Calculated properties

| compound | system | theory | remark | result |
|---|---|---|---|---|
| initially bare rutile-phase GeO2(110) with O replaced by Br (2 Br per O) at an areal density of 3.7 O nm⁻² | reaction O(surface) + Br2(g) → 2 Br(surface) + 1/2 O2(g), cell area 1.07 nm² | HSE06//r2SCAN+rVV10 | not checked against measurements; a rebuilt layer, which a real surface needn't reach; sensitive to the slab's thickness; this coverage is unstable against its neighbours, or a lower structure was missed | average reaction energy from zero to this coverage 1.13 eV |
| hydroxylated monoclinic ZrO2(001), with 7.5 bridging OH per nm², after adsorbing 3.7 HF per nm² | reaction HF(g) → HF(surface, split or whole), 1.07 nm² cell | r2SCAN+rVV10 | not checked against measurements | average reaction energy from zero to this coverage -1.55 eV; ΔEr averaged over the coverage interval starting at 1.9 nm⁻² and ending at this coverage -1.45 eV |
| initially bare Mo(211), after adsorbing 4.1 S per nm² | reaction S(g) → S(surface), 0.97 nm² cell | rev-vdW-DF2//r2SCAN+rVV10 | r2SCAN+rVV10 missed its lab check; r2SCAN+rVV10's magnetism here may be an artefact | average reaction energy from zero to this coverage -6.10 eV |
| 4H-SiC(0001), with one H on each top Si atom, after replacing 12.2 H per nm² by Br | reaction H(surface) + HBr(g) → Br(surface) + H2(g), 0.98 nm² cell | rev-vdW-DF2//r2SCAN+rVV10 | r2SCAN+rVV10 missed its lab check on metals; a rebuilt layer, which a real surface needn't reach; on the hexagonally stacked one of this polytype's two terraces | average reaction energy from zero to this coverage 0.14 eV; ΔEr averaged over the coverage interval starting at 9.2 nm⁻² and ending at this coverage 1.47 eV |